Formula, Space group, Case, Theory, Remark, Result
the reaction Si2H6* → SiH3SiH2* + H* on Si-terminated tetragonal MoSi2(112) precovered with 16.9 F per nm², -, 1.24 nm² cell, harmonic transition-state theory on RPBE//rev-vdW-DF2, "the layer has a lower arrangement that the search missed; the surface itself rearranges; the layer rearranges into a higher form than its reference, and a lower one may exist; may include a further rebuilding of the surface", "log10 of the reactive uptake coefficient at 300 °C, excluding site blocking by the layer -21.8"
"amorphous multicomponent oxide with In, Ga and Zn cations in a mole ratio of 3:1:2", -, "Ga atom (bonded to 4 O; 3.42 Å from the defect) at an O vacancy with one H 2.1 Å away (charge -1; as H on metal; the missing O was bonded to 3 In; the metals nearest to the vacant site are In at 1.8 Å, In at 2.1 Å, In at 2.5 Å, In at 3.7 Å and In at 3.7 Å)", HSE06 on r2SCAN geometries, "such values missed their lab check; a learned potential made the glass; the structure isn't a minimum in HSE06; it may ionize in a larger cell; metals trap two of the electrons, and in HSE06 such forms are almost never as stable as charge +1; the sign means little, as η is near 1", ⁷¹Ga quadrupolar coupling constant C_Q -13.6 MHz
F⁻-mediated oxidation of the Si-Si linkage of cluster SiH(SiH3)(OH)-SiH3 (silicon model) by H2O2 in H2O, -, "nonconcerted oxidation, 3 additional explicit H₂O, 1 M preformed etchant complex", ωB97M-V/SMD//B3LYP-D4, this method missed its lab check, Δ‡G at 25 °C (greatest increase from the reactants or any preceding local minimum) 71.6 kJ mol⁻¹; log10 of the pseudo-first-order Eyring rate constant per bond in s⁻¹ at 25 °C and 1 mol/L preassociated etchant 0.2
reaction Ni(CH2CHCH2)(Cp)* → Ni(Cp)* + CH2CHCH2* on Ni/Si-terminated NiSi(111) precovered with 4.3 I per nm², -, periodic surface cell of 1.16 square nanometres, harmonic transition-state theory on optB88-vdW//rev-vdW-DF2, "the same calculation in rev-vdW-DF2 missed its lab check on clean surfaces' barriers; the layer rearranges into a higher form than its reference, and a lower one may exist; may be too fast, as any rise to the separated fragments isn't counted", log10(kf/s⁻¹) at 200 °C 1.6; log10(kf/s⁻¹) at 300 °C 3.7; log10(kf/s⁻¹) at 400 °C 5.1
cubic BAs, F-43m, "Cu on B's site, net spin 2 μB at charge 0 and 1 μB at charge -1", HISS, the spin is unsure; this method missed its lab check, (0/-) CTL above the VBM 0.52 eV; (0/-) CTL below the CBM 1.63 eV
β-Si3N4(0001) with 6.0 NH2 and 6.0 NH per nm², -, "etch step (*N)2(*NH)SiF + HF(g) + NH3(g) → (*N)(*NH)SiF2 + *NH + NH3(g) (HF breaking the Si-N back bond (to *N), with NH3 as the proton's relay), 1.50 nm² cell", ωB97M-V//r2SCAN+rVV10 with a CCSD(T) cluster correction, not checked against measurements, reaction energy ΔE = E(separated products) − E(separated reactants) 0.16 eV; E(adsorbed products) − E(separated reactants) -0.06 eV
amorphous Ga-Zn oxide (Ga:Zn = 5:1), -, "Ga atom (bonded to 5 O; 3.95 Å from the defect) at an O vacancy (charge 0; the missing O was bonded to 2 Ga and 1 Zn; nearest metals Ga at 1.6 Å, Ga at 1.6 Å, Zn at 2.3 Å, Ga at 2.9 Å and Ga at 3.2 Å)", r²SCAN, not checked against measurements; a learned potential made the glass; with the core hole its sign may differ, Ga 1s XPS binding energy shift (initial-state approximation) referenced to the mean of all Ga sites in the defect-free film -0.13 eV; initial-state Ga 1s core-level shift (CLS) from the same atom's binding energy in the pristine structure -0.15 eV
hydroxylated alpha-phase Al2O3 (0001) with 15.3 × 10¹⁴ bridging OH groups per cm², -, "O atom (in CH3AlClO3; bonded to 2 O; accepting an H bond from O) of the adsorbed product of the step O-AlMeCl* + O3 → O-AlCl(OOOMe)* (earlier: AlMe2Cl monomer binds at O-H and loses Me as CH4), areal coverage of 0.73 per square nanometer", PBEsol ΔSCF on r2SCAN+rVV10 geometries, "not checked against measurements; the product may have lower forms; less sure, as electrons probably drifted into a level that the hole pulls down", core-level shift of O 1s with respect to the O bonded to 2 O in gaseous O3 -8.49 eV
"t-Hf0.5Zr0.5O2 (100) slab in vacuum (P42/nmc, 8 cation layers)", -, "indexed using lattice parameters 3.6, 3.6 and 5.2 Å, Hf planes alternating with Zr planes, 1 O-to-NH exchange(s) per 37 Å² on each of the two surfaces", HSE06 on r2SCAN+rVV10 geometries, not checked against measurements; it may have no barrier to the lower form; sensitive to the arrangement of H; only metastable; the k-mesh can miss a band edge, two-surface average ionization energy (IE) 6.46 eV; electron affinity averaged over both surfaces 1.40 eV; calculated energy band gap (counting any surface states) 5.1 eV
transition state of the gas-phase ligand exchange Ta((CH3)3CN)(N(CH3)2)3 + SiH(CH3)3 → TaH((CH3)3CN)(N(CH3)2)2 + Si(CH3)3(N(CH3)2), -, along the singlet reaction coordinate, ωB97X-D3(BJ), -, bond-forming Si···N distance 2.16 Å; Mayer bond order (MBO) of the Si–N bond being formed 0.45
reaction Ru(C6H6)(chd)* + O* → Ru(cyclo[CCHCHCHCHCH])(chd)* + OH* on Ru(10-11), -, "chd: 1,3-cyclohexadiene", RPBE//rev-vdW-DF2, -, activation energy relative to the separately adsorbed reactants 1.46 eV
gas-phase abstraction Cu(P(CH3)3)(acac) + CH3 → Cu(P(CH2)(CH3)2)(acac) + CH4, -, acac: acetylacetonate, PW6B95-D3(BJ)//ωB97X-D3(BJ), the same calculation in ωB97M-V missed its lab check on activation energies, "Δ‡H at 298 K (doublet PES, referenced to separated reactants) 35.6 kJ mol⁻¹"
gaseous Ir(SiH3)(CO), -, name: carbonyl(silyl)iridium, binary-encounter-Bethe (BEB) theory on G0W0 levels//ωB97X-D3(BJ), not checked against measurements, total EI cross section (70 eV) 15.5 Å²; total EI cross section (100 eV) 14.8 Å²; total EI cross section (200 eV) 11.7 Å²; total EI cross section (500 eV) 6.84 Å²; total EI cross section (1000 eV) 4.14 Å²
amorphous HfO2/amorphous In2O3 heterostructure, -, In atom (bonded to 5 O at 2.03 to 2.24 Å; 2.9 Å from the defect's centre; 2.5 Å into the amorphous In2O3 from the interface) at an O vacancy with added NH (charge +5; spin moment 1 μB; 1.3 Å into the amorphous In2O3 from the interface) in a stack, HSE06 ΔSCF, atoms' shifts narrowly missed their lab check; one small model of the interface; the mean of any spin-split line; includes a wider rearrangement of the stack; atoms move off their sites; the passivant doesn't stay bonded at the defect, "ΔBE (In 3d, same atom, with defect minus without) 1.13 eV"
α-SnO, P4/nmm, interstitial Si, DD-RSH-CAM, a lower state may be missing; this method missed its lab check, highest stable charge state 2 e; lowest value of q among the stable charge states 0.00 e
amorphous In-Zn oxide (In:Zn = 1:2), -, "O atom (of a hydroxyl; neighbours Zn at 1.95 Å (which has 4 O), Zn at 1.97 Å (4 O), Zn at 2.03 Å (4 O); H at 1.028 Å; 1.03 Å from the defect) at interstitial H (charge +1; as a hydroxyl; nearest metals Zn at 2.3 Å, Zn at 2.4 Å, Zn at 2.6 Å, Zn at 2.6 Å and Zn at 2.6 Å), 1 eV broadening, energy scale calibrated to ZnO's measured peak", r2SCAN with half a core hole, not checked against measurements; a learned potential made the glass, "σ_peak (O K-edge absorption, 1st of 2 peaks) 1.02 Mb; maximum cross-section σ_max of O K-edge absorption peak 2 of 2 1.28 Mb"
wurtzite ZnO, -, "Pd substituting for Zn, charge +2, spin 1, about C3v symmetry, nucleus: Pd with 5 O at 1.99 to 2.01 Å, part of the defect and with the most spin", HSE, "transition-metal guests' couplings missed their lab check; the orbital term is left out, and may be large", anisotropic hyperfine parameter b for ¹⁰⁵Pd (A∥ = a + 2b) 32.5 MHz
cubic SrTiO3 (Pm-3m) with H/(H+O) = 4.17% (2.1×10²¹ cm⁻³), -, "periodic neutral impurities, r2SCAN lattice of the undoped host, spin-orbit coupling neglected", LAK on r2SCAN geometries, the same calculation in HSE06 missed its lab check, EF − EV 2.925 eV; electron optical mass 1.02 m₀; unscreened Drude plasma energy 1.69 eV
"hydroxylated (101) surface of α-cristobalite SiO2, 4.9 OH nm⁻², all single silanols", -, "reaction O-AlMeCl* + O3 → O-AlCl(CH2-OOOH)* (oxidant's insertion; following O-H* + AlMe2Cl → O-AlMeCl* + CH4; the grafted Al is bonded to one O and one OH of the surface), 1.63 nm² simulation cell", r2SCAN+rVV10, -, C-O bond length of the newly formed bond in the product 1.41 Å; H-O bond length of the newly formed bond in the product 0.97 Å
electron-induced ion-pair dissociation of gaseous TiCl4(AsH3) into AsH3⁺ and TiCl4⁻, -, -, CCSD(T)//ωB97X-D3(BJ), not checked against measurements; some of this molecule's thresholds have a large triples correction, thermochemical threshold Eth(0 K) 6.99 eV
diffusion of the pair of substitutional Ag and a vacancy on Al sites along the Σ3 (112)[1-10] symmetric tilt grain boundary in L12 Al3Sc, -, -, RPBE, not checked against measurements, "activation energy for migration along [1-10] 0.98 eV; activation energy for migration along [11-1] 0.93 eV; migration barrier along the easiest direction, referenced to bulk -0.03 eV; migration barrier in the easiest direction minus the bulk's, plus the segregation energy -0.17 eV"
"AbC BaC-stacked PtSSe on SnS2, with PtSSe ordered Se-Pt-S from the bottom", -, "stacking written from the bottom layer up, anion sites capitalized, lattice mismatch fully accommodated by strain", LDA, not checked against measurements, E − E(AbC AcB) 17.80 meV per unit cell; distance from the top atomic plane of the lower layer to the bottom atomic plane of the upper layer 2.844 Å; electrostatic potential of the top vacuum region relative to the bottom one -851.5 mV; wavenumber of the rigid-layer shear mode 17.9 cm⁻¹; interlayer breathing mode of rigid layers 27.7 cm⁻¹
Ge(110) with a single hydrogen atom chemisorbed on each first-layer germanium atom, -, "etch step (*Ge)(*GeH)2GeCl + HCl(g) → (*GeH)2GeCl2 + *GeH (HCl breaking the Ge-Ge back bond), lateral cell size: 1.36 nm²", HSE06-D3(BJ)//r2SCAN+rVV10, r2SCAN+rVV10 missed its lab check on barriers, activation energy Ea with respect to the adsorbed reactant state 1.98 eV; TS energy relative to isolated reactants 1.75 eV; reverse barrier 1.77 eV
zircon-type HfSiO4, -, "Al–B defect pair (Al_{Si}–B_{Si}), most stable configuration of each charge state", HSEsol, not checked against measurements, "(0/-) CTL above the VBM 1.33 eV; pressure dependence of the (0/-1) level above EV, d(ET − EV)/dP -25 meV/GPa; shift per unit pressure of the (0/-1) trap depth measured from the conduction band edge, EC − ET 48 meV/GPa"
water-induced Mo–O bond scission in aqueous MoO2(OH)-OMoO2OH (a molecular model of MoO3), -, "hydrolysis in pure water, 3 additional explicit water molecules", PBE0-D3(BJ)/SMD//B3LYP-D4, "this method missed its lab check; includes the metal's uptake of water; the metal may hold too few waters; forms with a further bridge, which can be much lower, were left out", "G_rel of the reactant complex (RC) at 25 °C, with the infinitely separated reactants set to zero -5.8 kJ mol⁻¹; Gibbs free energy of the product complex relative to the separated reactants at 25 °C 20.9 kJ mol⁻¹"
the reaction H2O2* → OOH* + H* on Ir(111) precovered with 1.9 (EtCp) per nm², -, 1.61 nm² cell, optB88-vdW//rev-vdW-DF2, the same calculation in rev-vdW-DF2 missed its lab check on clean surfaces' barriers; any barrier to entering the layer is left out, TS energy vs. gas-phase reactant -0.37 eV
am-InGaZnO4, -, "Zn atom (bonded to 3 O; 3.50 Å from the defect) at an O vacancy holding one H (charge -1; as H on metal; the missing O was bonded to 2 Ga and 1 Zn; nearest metals Ga at 1.4 Å, Zn at 1.9 Å, Ga at 2.3 Å, Ga at 3.0 Å and Zn at 3.4 Å)", r²SCAN, "such values missed their lab check; a learned potential made the glass; it may ionize in a larger cell; metals trap two of the electrons, and in HSE06 such forms are almost never as stable as charge +1", ⁶⁷Zn NQCC (C_Q) 51.8 MHz; EFG asymmetry parameter η 0.25
interstitial hydrogen near the interface between amorphous HfO2 and monolayer MoS2, -, "0.5 Å from interface 2 in a-HfO2, bonded to 1 O for q = +1 and to 1 Hf for q = -1", TASK, one site in one model; one charge is only metastable; the same calculation in HSE06 missed its lab check, ε(+1/-1) − E_VBM (monolayer MoS2) 2.92 eV
"hydrolysis of the silicon-oxygen (Si-O) bond of the SiO2 model cluster Si(OSiH3)3-OH in water, promoted by NH4⁺", -, "associative attack at 1 molar etchant, with 3 more water molecules included explicitly", ωB97M-V/SMD//B3LYP-D4, "this method missed its lab check; in ωB97M-V/SMD it lies below a neighboring minimum, so is no barrier from that side", ΔG(separated reactants → TS2) for Si–O bond cleavage with transfer of hydrogen at 25 °C 84.0 kJ mol⁻¹
CH3CH(CH3)OH on Rh(111) precovered with C5HF6O2 (hfac) at 1.3 per nm², -, "1.57 nm² cell, hfac: hexafluoroacetylacetonate", optB88-vdW//rev-vdW-DF2, the same calculation in rev-vdW-DF2 missed its lab check on clean surfaces, adsorption energy (negative values indicate binding) -1.47 eV
Ga dangling bond with three N back-bonds plus an added O atom near the interface between Si3N4 and the polar faces of GaN, -, "depth 0.6 Å in the GaN, Ga-polar (0001) face against Si3N4, interface 1", HSE, one site in one model; shallow levels aren't counted; a lower structure may be missing; the passivant also bonds to other atoms; the defect moves or rebonds away from this site, stable charge state at the VBM of GaN 1 e; most stable defect charge when the Fermi energy is at the bottom of the GaN conduction band -1 e
the gas-phase protolysis Nb(N(CH3)2)5 + CH3OH → Nb(N(CH3)2)4(CH3O) + HN(CH3)2, -, -, ωB97M-V//ωB97X-D3(BJ), this method missed its lab check on activation energies, activation enthalpy ΔH‡ at 298 K for the singlet pathway from isolated reactants -13.8 kJ mol⁻¹